DFT results

compound, symmetry, case, theory, remark, result
Y4AsBiSb2, Cmmm, -3.6% biaxial strain in the (001) plane, MACE-MPA-0 (machine-learned potential), -, strain energy 29.25 meV per atom; half-trace of the in-plane stress tensor (compression negative) -4.752 GPa
ScFBrI, R3m, -, vdW-DF-C09, -, elastic constant C33 47.73 GPa; elastic constant C44 11.37 GPa; Poisson's ratio (Voigt–Reuss–Hill average) 0.306
AlCuScLi, F-43m, -, PBEsol, without LO-TO splitting, highest optical phonon frequency at Γ 420 cm⁻¹
Co2La2GeSi, P4mm, -, PBEsol, without LO-TO splitting, highest optical phonon frequency at Γ 347 cm⁻¹
Al2Ga2Te5S, Cm, -, LDA, -, harmonic mean of the directional hole effective masses 0.366 m₀
InPtMg2Sr, I4mm, -, PBEsol, -, ρ_0 × λ (∥ c) 11.81 10⁻¹⁶ Ω m²
Ru5PdTa2Si4, I4/mmm, -, r2SCAN, doubtful, ΔE_mix vs. P4/mmm TaRu3Si2 and P4/mmm TaPd3Si2 -1.779 meV per atom
In3Ir2Ag, P4/mmm, -, HSE06, -, min. optical phonon freq. at Γ (imag. as negative) 36.15 cm⁻¹